First-principles data

[r2SCAN meta-GGA] C (carbon) (No. 227), under uniaxial tension along [110], all other stress components relaxed (remark: past the first instability in r2SCAN): lateral strain in the [001] direction at 20% elongation = -1.8 %, lateral strain in the [001] direction at 22.5% elongation = -1.9 %, lateral strain in the [001] direction at 25% elongation = -2.1 %, lateral strain in the [001] direction at 27.5% elongation = -2.3 %, lateral strain in the [001] direction at 30% elongation = -2.6 %
[r2SCAN meta-GGA] Ru (elemental ruthenium) (No. 194), relaxed [2-1-10] tensile loading at a fixed hydrostatic pressure of 8 GPa, with the pressurized crystal as the stress and strain reference: lateral strain normal to both the tensile axis and [0001] at 1% elongation = -0.3 %, lateral strain normal to both the tensile axis and [0001] at 2.5% elongation = -0.7 %, lateral strain normal to both the tensile axis and [0001] at 5% elongation = -1.3 %, lateral strain normal to both the tensile axis and [0001] at 7.5% elongation = -2.0 %, lateral strain normal to both the tensile axis and [0001] at 10% elongation = -2.8 %, lateral strain normal to both the tensile axis and [0001] at 12.5% elongation = -3.6 %
[r2SCAN meta-GGA] AlN (aluminium nitride) (No. 186), wurtzite phase, under uniaxial compressive stress in the [0001] direction: strain perpendicular to both the compression axis and [2-1-10] at 0.8% axial shortening = 0.2 %, strain perpendicular to both the compression axis and [2-1-10] at 2% axial shortening = 0.4 %, strain perpendicular to both the compression axis and [2-1-10] at 4% axial shortening = 0.9 %, strain perpendicular to both the compression axis and [2-1-10] at 6% axial shortening = 1.5 %, strain perpendicular to both the compression axis and [2-1-10] at 8% axial shortening = 2.1 %, strain perpendicular to both the compression axis and [2-1-10] at 8.6% axial shortening = 2.4 %
[r2SCAN meta-GGA] InP (indium monophosphide) (No. 216), relaxed [100] tensile loading at a fixed hydrostatic pressure of 4 GPa, with the pressurized crystal as the stress and strain reference (remark: past the first instability in r2SCAN): lateral strain normal to both the tensile axis and [010] at 27.5% elongation = -7.4 %, lateral strain normal to both the tensile axis and [010] at 30% elongation = -8.1 %, lateral strain normal to both the tensile axis and [010] at 32.5% elongation = -8.8 %, lateral strain normal to both the tensile axis and [010] at 35% elongation = -9.8 %, lateral strain normal to both the tensile axis and [010] at 37.5% elongation = -11.2 %